[DD-RSH-CAM] zinc-blende GeSi, Ni interstitial (remark: a lower state may be missing; less sure for a partly filled d or f shell; this method missed its lab check): trap level Et − Ev (0/1+) = 0.98 eV, trap depth Ec − Et (0/1+) = 0.03 eV
[HSE06 ΔSCF on r2SCAN geometries] amorphous InGaZnO4 of low density (5.24 g/cm³), nearest metal to an H on metal at an O vacancy holding one H (charge -1; with two electrons trapped on metals) (remark: not checked against measurements; a learned potential made the glass; some sites may ionize in a larger cell; some sites include a lasting rearrangement of the glass; most sites are probably less stable than at charge +1): 1σ width of the Ga 2p core-level shift (CLS) distribution for the 15 sites where that species is Ga = 0.30 eV
[optB88-vdW//rev-vdW-DF2] H-transfer step from adsorbed W(CH3)2 to the W(110) surface, W(CH3)2* → W(CH2)(CH3)* + H* (remark: this method puts whole depositions too far uphill): surface reaction energy ΔE, each adsorbate in its own cell = -0.07 eV
[scalar-relativistic Hartree-Fock] P–Ru pair (neutral atoms, isolated), lowest electronic state found, classical scattering by the repulsive part of the potential, by centre-of-mass energy (remark: not checked against measurements): momentum-transfer cross section at 100 eV = 3.71 Å², momentum-transfer cross section at 300 eV = 2.30 Å², momentum-transfer cross section at 1000 eV = 1.16 Å², momentum-transfer cross section at 3000 eV = 0.561 Å²
[r2SCAN-D4/SMD//B3LYP-D4] Si–Cl cleavage through HF-assisted water attack on SiCl2(OH)-Cl in aqueous solution, 3 further explicit waters, etchant at 1 mol/L, an alternative to the lowest path found, associative path (remark: this method missed its lab check): effective activation Gibbs energy at 25 °C (maximum rise above the lowest preceding minimum, reactants included) = 61.6 kJ/mol
[r2SCAN+rVV10 on rescaled rev-vdW-DF2 geometries] Cl in place of one Ti atom 2.2 Å below the TiN(100) surface, Cl relaxes off the site (remark: the same calculation in rev-vdW-DF2 missed its lab check on pure metals; metastable, as the impurity lies over 1 eV lower away from the site): substitutional formation energy E_f (μ_Cl from gaseous HCl minus 1/2 H2, μ_Ti from bulk solid Ti) = 9.64 eV
[B2GP-PLYP-D3(BJ)//ωB97X-D3(BJ)] dissociative ionization of gas-phase OsO2Cl2 by electron impact to give OsO2Cl⁺ + Cl + 2e⁻ (remark: not checked against measurements): Eth (thermochemical, 0 K) = 12.22 eV
[rev-vdW-DF2] one Ta atom filling a single W vacancy 1.2 Å beneath the Si-terminated (112) facet of tetragonal-phase WSi2 (remark: this method missed its lab check on pure metals): substitution energy of Ta for W relative to bulk Ta and bulk W = -0.26 eV, ΔE_seg (this site minus the equivalent site at 5.1 Å depth) = -0.18 eV
[transition-state theory on rev-vdW-DF2//r2SCAN+rVV10] bare Ru(0001), reaction RuO4 → RuO3* + O* at a full inhibitor layer of butylphosphonic acid (bound by BuPO3H2 → PC4H10O3* + ½ H2; 5.7 per nm²), less one molecule per cell,, 1.57 nm² cell, gas at 10 Pa (remark: not checked against measurements; from a constrained structure, not a true saddle; other bonds change too; the adsorbed precursor is ionized, so this holds only at about one per cell; the rate leaves out the wait in a deeper state, so may be far too fast; the reference layer relaxed to a lower form; the top may be a constrained point on the way into the layer; with estimated vibrations): Arrhenius activation energy of the surface reaction starting from the adsorbed state at 250 °C = 0.18 eV, log10 of the first-order rate constant for reaction of the adsorbed species, in s⁻¹, at 250 °C = 9.9
[optB88-vdW//rev-vdW-DF2] the reaction star-C4* → CCC* + C* on Si-terminated NbSi2(10-12), star-C4: three bare carbon atoms around a fourth (remark: the same calculation in rev-vdW-DF2 missed its lab check; the surface itself rearranges): intrinsic activation energy of the surface step, from the adsorbed reactant = 0.85 eV
[rev-vdW-DF2] W on Mo's site in free-standing monolayer 2H-MoSe2 (remark: a lower bound, as the guest's own compounds aren't counted; not checked against measurements): formation energy at q = 0 under molybdenum-rich conditions with body-centered cubic tungsten as the W source = 0.35 eV, formation energy at q = 0 under selenium-rich conditions with body-centered cubic tungsten as the W source = -1.50 eV
[LAK ΔSCF on r2SCAN geometries] amorphous In-Ga-Zn oxide (In:Ga:Zn = 3:2:1), Zn atom (neighbours O at 1.93, 2.01, 2.09, 2.15 and 2.21 Å; nearest metal In at 3.07 Å), defect-free, quenched sample 1 (remark: not checked against measurements; a learned potential made the glass): core-electron binding energy shift ΔCEBE of Zn 2p from the Zn mean in the defect-free film = -0.10 eV